Simulation summary

oxygen vacancy in amorphous In–Ga–Zn–O (In:Ga:Zn = 4:1:1)
functional: DFT (r2SCAN)
remark: a learned potential made the glass; not checked against measurements; the RPA puts such levels lower in energy; some of its traps are shallow in r2SCAN, and may ionise in a larger cell
std. dev. over samples of the +2/0 transition energy level, most stable site for each charge: 0.14 eV

an O vacancy in amorphous In-Ga oxide (In:Ga = 1:1)
functional: DD-PBE0
remark: a learned potential made the glass; not checked against measurements
std. dev. over samples of the +2/0 transition energy level, most stable site for each charge: 0.12 eV

oxygen vacancy in amorphous In–Ga–Zn–O (In:Ga:Zn = 10:1:1)
functional: HSE06 (relaxed in HSE06)
remark: a learned potential made the glass; not checked against measurements; the RPA puts such levels lower in energy; some of its traps are shallow in r2SCAN, and may ionise in a larger cell
std. dev. over samples of the +2/0 transition energy level, most stable site for each charge: 0.15 eV

H at an interstitial site in amorphous In-Ga-Zn oxide (In:Ga:Zn = 2:2:1 at. ratio)
functional: HISS
remark: a learned potential made the glass; not checked against measurements; some of its traps are shallow in r2SCAN, and may ionise in a larger cell
std. dev. over samples of the +1/-1 transition energy level, most stable site for each charge: 0.21 eV

vacant O site in amorphous In–Ga oxide (In:Ga = 3:1)
functional: DFT (r2SCAN)
remark: a learned potential made the glass; not checked against measurements; the RPA puts such levels lower in energy; some of its traps are shallow in r2SCAN, and may ionise in a larger cell
std. dev. over samples of the +2/0 transition energy level, most stable site for each charge: 0.12 eV

H at an interstitial site in amorphous In-Ga-Zn oxide (In:Ga:Zn = 1:4:1 at. ratio)
functional: DFT (r2SCAN)
remark: a learned potential made the glass; not checked against measurements; the RPA puts such levels lower in energy
sample-to-sample spread (1σ) in the +1/-1 transition level, with each charge at its most stable site and only the hydride form at charge -1: 0.18 eV

interstitial H in amorphous In-Zn-O with an In/Zn atomic ratio of 1/3
functional: DD-PBE0
remark: a learned potential made the glass; not checked against measurements
sample-to-sample spread (1σ) in the +1/-1 transition level, with each charge at its most stable site and only the hydride form at charge -1: 0.10 eV

interstitial H in amorphous InGaZnO4 (cooled at 270 K/ps)
functional: HISS
remark: a learned potential made the glass; not checked against measurements
sample-to-sample spread (1σ) in the +1/-1 transition level, with each charge at its most stable site and only the hydride form at charge -1: 0.15 eV

H at an interstitial site in amorphous In-Ga-Zn oxide (In:Ga:Zn = 1:3:6 at. ratio)
functional: HISS
remark: a learned potential made the glass; not checked against measurements; some of its traps are shallow in r2SCAN, and may ionise in a larger cell
std. dev. over samples of the +1/-1 transition energy level, most stable site for each charge: 0.25 eV

interstitial H in amorphous Ga-Zn-O with an Ga/Zn atomic ratio of 1/1
functional: HISS
remark: a learned potential made the glass; not checked against measurements
sample-to-sample spread (1σ) in the +1/-1 transition level, with each charge at its most stable site and only the hydride form at charge -1: 0.20 eV
std. dev. over samples of the +1/-1 transition energy level, most stable site for each charge: 0.20 eV

H at an interstitial site in amorphous In-Ga-Zn oxide (In:Ga:Zn = 4:2:3 at. ratio)
functional: hybrid DFT (HSE06)
remark: a learned potential made the glass; not checked against measurements; the RPA puts such levels lower in energy; some of its traps are shallow in r2SCAN, and may ionise in a larger cell
std. dev. over samples of the +1/-1 transition energy level, most stable site for each charge: 0.24 eV

an O vacancy in amorphous In-Ga-Zn oxide (In:Ga:Zn = 2:1:1)
functional: DFT (r2SCAN)
remark: a learned potential made the glass; not checked against measurements; the RPA puts such levels lower in energy
std. dev. over samples of the +2/0 transition energy level, most stable site for each charge: 0.15 eV

vacant O site in amorphous In–Zn oxide (In:Zn = 2:1)
functional: DD-PBE0
remark: a learned potential made the glass; not checked against measurements; some of its traps are shallow in r2SCAN, and may ionise in a larger cell
std. dev. over samples of the +2/0 transition energy level, most stable site for each charge: 0.15 eV

H at an interstitial site in amorphous In-Ga-Zn oxide (In:Ga:Zn = 1:1:4 at. ratio)
functional: HSE06 (relaxed in HSE06)
remark: a learned potential made the glass; not checked against measurements; the RPA puts such levels lower in energy
sample-to-sample spread (1σ) in the +1/-1 transition level, with each charge at its most stable site and only the hydride form at charge -1: 0.17 eV

an O vacancy in amorphous In-Ga-Zn oxide (In:Ga:Zn = 2:1:2)
functional: HISS
remark: a learned potential made the glass; not checked against measurements
std. dev. over samples of the +2/0 transition energy level, most stable site for each charge: 0.14 eV

interstitial H in amorphous Ga-Zn-O with an Ga/Zn atomic ratio of 1/5
functional: hybrid DFT (HSE06)
remark: a learned potential made the glass; not checked against measurements; the RPA puts such levels lower in energy
sample-to-sample spread (1σ) in the +1/-1 transition level, with each charge at its most stable site and only the hydride form at charge -1: 0.16 eV

interstitial H in amorphous In-Ga-Zn oxide (In:Ga:Zn = 3:1:2)
functional: hybrid DFT (HSE06)
remark: a learned potential made the glass; not checked against measurements; the RPA puts such levels lower in energy
sample-to-sample spread (1σ) in the +1/-1 transition level, with each charge at its most stable site and only the hydride form at charge -1: 0.08 eV

interstitial H in amorphous In-Ga-O with an In/Ga atomic ratio of 1/5
functional: DFT (r2SCAN)
remark: a learned potential made the glass; not checked against measurements; the RPA puts such levels lower in energy
sample-to-sample spread (1σ) in the +1/-1 transition level, with each charge at its most stable site and only the hydride form at charge -1: 0.20 eV
std. dev. over samples of the +1/-1 transition energy level, most stable site for each charge: 0.18 eV

H at an interstitial site in amorphous In-Ga-Zn oxide (In:Ga:Zn = 5:1:6 at. ratio)
functional: HISS
remark: a learned potential made the glass; not checked against measurements
sample-to-sample spread (1σ) in the +1/-1 transition level, with each charge at its most stable site and only the hydride form at charge -1: 0.12 eV

an O vacancy in amorphous In-Zn oxide (In:Zn = 1:1)
functional: DD-PBE0
remark: a learned potential made the glass; not checked against measurements; some of its traps are shallow in r2SCAN, and may ionise in a larger cell
std. dev. over samples of the +2/0 transition energy level, most stable site for each charge: 0.12 eV

H at an interstitial site in amorphous In-Ga-Zn oxide (In:Ga:Zn = 1:2:1 at. ratio)
functional: DD-PBE0
remark: a learned potential made the glass; not checked against measurements
sample-to-sample spread (1σ) in the +1/-1 transition level, with each charge at its most stable site and only the hydride form at charge -1: 0.19 eV
std. dev. over samples of the +1/-1 transition energy level, most stable site for each charge: 0.23 eV

H at an interstitial site in a-Ga₂O₃
functional: DFT (r2SCAN)
remark: a learned potential made the glass; not checked against measurements; the RPA puts such levels lower in energy
sample-to-sample spread (1σ) in the +1/-1 transition level, with each charge at its most stable site and only the hydride form at charge -1: 0.19 eV
std. dev. over samples of the +1/-1 transition energy level, most stable site for each charge: 0.15 eV

H at an interstitial site in amorphous In-Ga-Zn oxide (In:Ga:Zn = 1:3:2 at. ratio)
functional: HISS
remark: a learned potential made the glass; not checked against measurements
sample-to-sample spread (1σ) in the +1/-1 transition level, with each charge at its most stable site and only the hydride form at charge -1: 0.14 eV

an O vacancy in amorphous In-Ga-Zn oxide (In:Ga:Zn = 3:2:1)
functional: hybrid DFT (HSE06)
remark: a learned potential made the glass; not checked against measurements; the RPA puts such levels lower in energy
std. dev. over samples of the +2/0 transition energy level, most stable site for each charge: 0.19 eV